When the dissociation step *HfH(NH2)F → *HfHF + *NH2 on the (100) facet of HfN terminated by both Hf and N is calculated with rev-vdW-DF2 (remark: this method missed its lab check), the forward barrier E_a,fwd, referenced to the adsorbed reactant is 1.21 eV.
When the elementary step cyclo[CCCH2CH2CCCH2CH]* → cyclo[CCCH2CH2CCCHCH]* + H* on the Ir(100) surface is calculated with rev-vdW-DF2 (remark: this method missed its lab check), the forward barrier E_a,fwd, referenced to the adsorbed reactant is 1.13 eV.
When scission of chemisorbed Ru(OH) into adsorbed Ru and adsorbed OH on Al/Ru-terminated RuAl(110) is calculated with RPBE//rev-vdW-DF2, the forward barrier E_a,fwd, referenced to the adsorbed reactant is 0.75 eV.
We ran r2SCAN+rVV10//rev-vdW-DF2 on HI* → H* + I* on (CH3)3CN-precovered Mo(110) (2.9 (CH3)3CN/nm²) (surface cell area 1.75 nm²) (remark: the same calculation in rev-vdW-DF2 missed its lab check on clean surfaces' barriers; the saddle is mainly another motion than the bond's breaking) and found that its forward barrier E_a,fwd, referenced to the adsorbed reactant is 0.12 eV and its reverse activation barrier from the separately adsorbed products is 2.99 eV.
We ran rev-vdW-DF2 on the reaction Ru(PhEt)(chd)* → Ru(chd)* + PhEt* on Ru(10-15) precovered with 5.9 NH per nm² (1.69 nm² cell, PhEt: ethylbenzene, chd: 1,3-cyclohexadiene) (remark: this method missed its lab check on clean surfaces' barriers; a bond is so stretched that an adsorbate may be little more than its pieces; the layer rearranges into a higher form than its reference, and a lower one may exist; an adsorbate's ring lies on the surface, and has nearly left its metal; it may split as it lands; the search may have missed a lower arrangement of the layer) and found that its forward barrier E_a,fwd, referenced to the adsorbed reactant is 0.43 eV.
When the breakdown of surface-bound CH2CH to adsorbed CH2 and CH fragments on (010)-oriented ScSi (Sc/Si surface termination, unit cell edges c < a < b) is calculated with r2SCAN+rVV10//rev-vdW-DF2 (remark: the same calculation in rev-vdW-DF2 missed its lab check), the forward barrier E_a,fwd, referenced to the adsorbed reactant is 1.69 eV.
When Si(CH3)2(ads) → SiCH3(ads) + CH3(ads) on Pt(111) is calculated with r2SCAN+rVV10//rev-vdW-DF2 (remark: the same calculation in rev-vdW-DF2 missed its lab check), the forward barrier E_a,fwd, referenced to the adsorbed reactant is 0.28 eV.
When BH2N(C(CH3)(NCH(CH3)2))(CH(CH3)2)* → BHN(C(CH3)(NCH(CH3)2))(CH(CH3)2)* + H* on Cu(111) is calculated with optB88-vdW//rev-vdW-DF2 (remark: the same calculation in rev-vdW-DF2 missed its lab check; a lower, chelated state may have been missed), the forward barrier E_a,fwd, referenced to the adsorbed reactant is 0.69 eV.
We ran RPBE//rev-vdW-DF2 on the reaction Ni(CH2CHCH2)(Cp)* → Ni(cyclo[CCHCHCHCH])(CH2CHCH2)* + H* on Ni/Si-terminated NiSi(111) precovered with 2.6 N(CH3)2 per nm² (1.16 nm² cell) (remark: the layer rearranges into a higher form than its reference, and a lower one may exist; the barrier may be too high, as the path starts above the reactants' lowest state; the reactant is unbound in this method, so this means little) and found that its forward barrier E_a,fwd, referenced to the adsorbed reactant is 1.35 eV.
When the reaction Co(CO)4* → Co(CO)3* + CO* on Si-terminated CoSi2(111) precovered with 5.4 CH3 per nm² (1.12 nm² cell) is calculated with RPBE//rev-vdW-DF2 (remark: the surface itself rearranges; only an estimate, as no saddle converged), the forward barrier E_a,fwd, referenced to the adsorbed reactant is 0.39 eV.
When the reaction Si2H6* → 2 SiH3* on Si-terminated tetragonal MoSi2(112) precovered with 4.0 N(CH3)2 per nm² (surface cell area 1.24 nm²) is calculated with rev-vdW-DF2 (remark: this method missed its lab check on clean surfaces' barriers; the barrier may be too high, as the path starts above the reactants' lowest state), the forward barrier E_a,fwd, referenced to the adsorbed reactant is 1.38 eV, the apparent activation barrier, referenced to the gas-phase reactant is 1.04 eV and the E_TS(covered) − E_TS(clean), both relative to the gas phase is 0.86 eV.
When the reaction Ti(CH3CH(CH3)O)4* → Ti(CH3CH(CH3)O)3(CH3C(CH3)O)* + H* on Si-terminated C54-TiSi2(111) precovered with 2.8 CH3CH(CH3)O per nm² (surface cell area 1.82 nm²) is calculated with RPBE//rev-vdW-DF2 (remark: the surface itself rearranges; the search may have missed a lower arrangement of the layer; the reactant is unbound in this method, so this means little), the forward barrier E_a,fwd, referenced to the adsorbed reactant is 1.82 eV.
When the reaction Al(N(CH3)2)2(dmap)* → Al(N(CH3)2)2* + dmap* on Al/Cu-terminated η2-CuAl(001) (axes b < c < a) (dmap: 1-dimethylamino-2-propoxide) is calculated with r2SCAN+rVV10//rev-vdW-DF2 (remark: the same calculation in rev-vdW-DF2 missed its lab check; the barrier may be too low, as DFT didn't follow the whole path), the forward barrier E_a,fwd, referenced to the adsorbed reactant is 1.19 eV and the apparent activation barrier, referenced to the gas-phase reactant is -2.54 eV.
When the reaction CO* → C* + O* on Si-terminated Mo3Si(110) precovered with 3.0 CO per nm² (surface cell area 1.35 nm²) is calculated with r2SCAN+rVV10//rev-vdW-DF2 (remark: the same calculation in rev-vdW-DF2 missed its lab check on clean surfaces' barriers), the forward barrier E_a,fwd, referenced to the adsorbed reactant is 1.92 eV, the reverse activation barrier from the separately adsorbed products is 1.40 eV and the E_TS(covered) − E_TS(clean), both relative to the gas phase is -0.15 eV.
When surface reaction Zr(C2H4)F3* → ZrF3* + C2H4* over Al-terminated D0_23-ZrAl3(110) is calculated with r2SCAN+rVV10//rev-vdW-DF2 (remark: the same calculation in rev-vdW-DF2 missed its lab check; the saddle has no imaginary mode on a rigid slab), the forward barrier E_a,fwd, referenced to the adsorbed reactant is 1.32 eV.
We ran r2SCAN+rVV10//rev-vdW-DF2 on CO2(ads) → CO(ads) + O(ads) on Rh(211) with a preadsorbed CO density of 9.4 nm⁻² (surface cell area 1.07 nm²) (remark: the same calculation in rev-vdW-DF2 missed its lab check on clean surfaces' barriers; the slab's lower magnetic state isn't used) and found that its forward barrier E_a,fwd, referenced to the adsorbed reactant is 1.23 eV, its reverse activation barrier from the separately adsorbed products is 1.07 eV and its apparent activation barrier, referenced to the gas-phase reactant is 0.95 eV.
When Al(Me-amd)(CH3)2(ads) → Al(CH3)2(ads) + Me-amd(ads) on Al-terminated Ni2Al3(10-11) (Me-amd: N,N'-dimethylacetamidinate) is calculated with RPBE//rev-vdW-DF2, the forward barrier E_a,fwd, referenced to the adsorbed reactant is 0.29 eV and the apparent activation barrier, referenced to the gas-phase reactant is -0.22 eV.
When the reaction Ni(tmeda)Cl2* → Ni(CH3N(CH2)CH2CH2N(CH3)CH3)Cl2* + H* on Al-terminated NiAl(100) (tmeda: tetramethylethylenediamine) is calculated with rev-vdW-DF2 (remark: this method missed its lab check; the program warned about an electronic state; the barrier may be far too high, as the path may not begin at the reactant's lowest pose; it probably has a faster way to split), the forward barrier E_a,fwd, referenced to the adsorbed reactant is 1.60 eV and the apparent activation barrier, referenced to the gas-phase reactant is -3.61 eV.
When the reaction TiCpCl3* → TiCpCl2* + Cl* on Al-terminated γ-TiAl(110) precovered with 17.5 Al per nm² (surface cell area 1.37 nm²) is calculated with rev-vdW-DF2 (remark: this method missed its lab check on clean surfaces' barriers; an adsorbed state may be short-lived), the forward barrier E_a,fwd, referenced to the adsorbed reactant is 0.05 eV.
When hydrogen loss from adsorbed cyclo[CH2CH2CH2CH2CH2CH2CH2CH2] forming cyclo[CH2CH2CH2CH2CH2CH2CH2CH]* and H* on Al/Cu-terminated θ-CuAl2(101) is calculated with r2SCAN+rVV10//rev-vdW-DF2 (remark: the same calculation in rev-vdW-DF2 missed its lab check), the forward barrier E_a,fwd, referenced to the adsorbed reactant is 1.45 eV and the apparent activation barrier, referenced to the gas-phase reactant is 0.95 eV.
When the reaction Si2H6* → 2 SiH3* on Co/Si-terminated CoSi(100) precovered with 1.9 (Cp) per nm² (surface cell area 1.56 nm²) is calculated with optB88-vdW//rev-vdW-DF2 (remark: the same calculation in rev-vdW-DF2 missed its lab check on clean surfaces' barriers; it may split as it lands), the forward barrier E_a,fwd, referenced to the adsorbed reactant is 0.56 eV.
We ran RPBE//rev-vdW-DF2 on the reaction SiH3CH3* → SiH2CH3* + H* on Ni-terminated δ-Ni2Si(100) (axes b < a < c) precovered with 5.7 Cl per nm² (1.05 nm² cell) (remark: the saddle is mainly another motion than the bond's breaking) and found that its forward barrier E_a,fwd, referenced to the adsorbed reactant is 0.51 eV, its apparent activation barrier, referenced to the gas-phase reactant is -0.02 eV and its E_TS(covered) − E_TS(clean), both relative to the gas phase is 0.85 eV.
We ran optB88-vdW//rev-vdW-DF2 on the reaction HCl* → Cl* + H* on Si-terminated IrSi(011) (axes b < a < c) precovered with 8.9 Cl per nm² (surface cell area 1.57 nm²) (remark: the same calculation in rev-vdW-DF2 missed its lab check on clean surfaces' barriers) and found that its forward barrier E_a,fwd, referenced to the adsorbed reactant is 0.32 eV, its reverse activation barrier from the separately adsorbed products is 0.93 eV and its E_TS(covered) − E_TS(clean), both relative to the gas phase is 0.34 eV.